Calculated properties

W3NbS6Se2 (P-6m2, No. 187), neutral W vacancy (V_{W}) (site 2 of 2), 36-atom supercell, elemental reference states
functional: HSE06
remark: doubtful: it includes the strain energy of another functional's geometry
energy of formation: 6.21 eV

LaSrTeSe (R3m, No. 160), neutral Se vacancy (V_{Se}), 28-atom supercell, elemental reference states
functional: PET-OMat-S (machine-learned potential)
energy of formation: 4.71 eV

Ga5N4P (R3m), neutral Ga vacancy (site 2 of 5), 30-atom cell, from the pure elements
functional: r2SCAN
energy of formation: 6.21 eV

Pt5NiGe4 (Amm2), neutral Pt vacancy (site 1 of 3), 30-atom cell, from the pure elements
functional: PET-MAD-S 1.6 (machine-learned potential)
energy of formation: 0.93 eV

CrTa2C3 (P-3m1, No. 164), neutral antisite Cr on the Ta sublattice (Cr_{Ta}) (site 1 of 3), 48-atom supercell, elemental reference states
functional: r2SCAN
energy of formation: 1.77 eV

ZnCd5S4Se2 (P3m1, No. 156), neutral antisite Zn on the Se sublattice (Zn_{Se}) (site 1 of 2), 36-atom supercell, elemental reference states
functional: PBEsol
energy of formation: 3.25 eV

BiPd2Ba5 (Fmmm, No. 69), neutral antisite Bi on the Pd sublattice (Bi_{Pd}), 32-atom supercell, elemental reference states
functional: PBEsol
energy of formation: -1.13 eV

perovskite CsCaH3 (Pm-3m), neutral Ca vacancy, 40-atom cell, from the pure elements
functional: rVV10
remark: doubtful: it includes the strain energy of another functional's geometry
energy of formation: 7.29 eV

MnCu3La2Ge4 (P-4m2, No. 115), neutral La vacancy (V_{La}), 30-atom supercell, elemental reference states
functional: r²SCAN+rVV10
energy of formation: 4.97 eV

Sn2Ge4SeTe5 (Pm, No. 6), neutral Te vacancy (V_{Te}) (site 3 of 5), 24-atom supercell, elemental reference states
functional: TM
remark: doubtful: it includes the strain energy of another functional's geometry
energy of formation: 1.06 eV

In5Ir (Pmma, No. 51), neutral In vacancy (V_{In}) (site 3 of 4), 24-atom supercell, In-rich conditions
functional: r²SCAN+SOC
remark: doubtful: it includes the strain energy of another functional's geometry
energy of formation: 0.82 eV

NbZr2 (P4/nmm, No. 129), neutral Zr vacancy (V_{Zr}) (13-fold site), 24-atom supercell, Nb-rich conditions
functional: PET-OMAD-S (machine-learned potential)
energy of formation: 2.38 eV

Au4Mg6Sr (P-6m2, No. 187), neutral Mg vacancy (V_{Mg}) (11-fold site), 33-atom supercell, elemental reference states
functional: WC
remark: doubtful: it includes the strain energy of another functional's geometry
energy of formation: 1.92 eV

Pd2CaGeSi (P4/nmm, No. 129), neutral antisite Pd on the Ca sublattice (Pd_{Ca}), 30-atom supercell, elemental reference states
functional: HSE06
remark: doubtful: it includes the strain energy of another functional's geometry
energy of formation: 2.00 eV

Mg4Bi3 (I-43d), neutral Bi vacancy, 28-atom cell, Bi-rich
functional: MACE-MPA-0 (machine-learned potential)
energy of formation: 0.88 eV

ordered Cd0.625Zn0.375Se0.25Te0.75 (R3m, No. 160), neutral Te vacancy (V_{Te}) (site 1 of 6), 48-atom supercell, elemental reference states
functional: PET-OMat-S (machine-learned potential)
energy of formation: 2.16 eV

Al2CuAu7 (I4/mmm, No. 139), neutral antisite Cu on the Al sublattice (Cu_{Al}), 30-atom supercell, elemental reference states
functional: BEEF-vdW
remark: doubtful: it includes the strain energy of another functional's geometry
energy of formation: 0.95 eV

KGeO6I (P312), neutral O interstitial, 27-atom cell, from the pure elements
functional: SOGGA11
energy of formation: 1.98 eV

Si7Ge2Sn5 (Cm, No. 8), neutral Ge vacancy (V_{Ge}) (next to 1 Si and 3 Sn), 42-atom supercell, elemental reference states
functional: r2SCAN
remark: doubtful
energy of formation: 1.65 eV

ordered In0.5Al0.5P0.5Sb0.5 (P21/m, No. 11), neutral antisite In on the Al sublattice (In_{Al}), 32-atom supercell, elemental reference states
functional: r2SCAN
energy of formation: 0.53 eV

CuRhIrSi (F-43m, No. 216), neutral Cu vacancy (V_{Cu}), 32-atom supercell, elemental reference states
functional: HSE06
remark: doubtful: it includes the strain energy of another functional's geometry
energy of formation: 0.22 eV

Ga2Cu7Ca3 (C2/m, No. 12), neutral antisite Cu on the Ga sublattice (Cu_{Ga}), 36-atom supercell, elemental reference states
functional: r2SCAN
energy of formation: 0.54 eV

In3AgAuPtY3 (P3, No. 143), neutral interstitial Y (Y_{i}), 27-atom supercell, elemental reference states
functional: PET-OMAD-S (machine-learned potential)
energy of formation: 3.57 eV

Zn5CdO6 (P31m, No. 157), neutral antisite Cd on the Zn sublattice (Cd_{Zn}) (site 2 of 2), 36-atom supercell, elemental reference states
functional: MACE-MPA-0 (machine-learned potential)
energy of formation: 0.93 eV

K2B2Se7 (P-1, No. 2), neutral B vacancy (V_{B}), 44-atom supercell, elemental reference states
functional: PET-OMat-S (machine-learned potential)
energy of formation: 1.83 eV

ordered Cd0.5Zn0.5In2O4 (R3m, No. 160), neutral antisite Cd on the Zn sublattice (Cd_{Zn}), 56-atom supercell, elemental reference states
functional: PET-OMat-S (machine-learned potential)
energy of formation: 0.66 eV

Bi2Pt7CaP2 (I4/mmm, No. 139), neutral P vacancy (V_{P}), 24-atom supercell, elemental reference states
functional: HSE06
remark: doubtful: it includes the strain energy of another functional's geometry
energy of formation: 3.51 eV

La2SbSe (P4/mmm), neutral La vacancy (next to 2 Sb and 4 Se), 32-atom cell, from the pure elements
functional: PBEsol
energy of formation: 2.99 eV

TaGaO4 (Pnc2, No. 30), neutral Ga vacancy (V_{Ga}), 24-atom supercell, elemental reference states
functional: r²SCAN+D3(BJ)-ATM
energy of formation: 9.98 eV

Sn3Ge3Si (Cm, No. 8), neutral Sn vacancy (V_{Sn}) (site 5 of 6), 42-atom supercell, elemental reference states
functional: rev-vdW-DF2
remark: doubtful: it includes the strain energy of another functional's geometry
energy of formation: 1.10 eV

SbTeBr (C2/m), neutral Te vacancy, 36-atom cell, from the pure elements
functional: rVV10
energy of formation: 1.28 eV

CdPbSTe (Pmm2, No. 25), neutral antisite Cd on the Te sublattice (Cd_{Te}) (next to 2 Cd and 4 Pb), 32-atom supercell, elemental reference states
functional: LDA
remark: doubtful: it includes the strain energy of another functional's geometry
energy of formation: 1.15 eV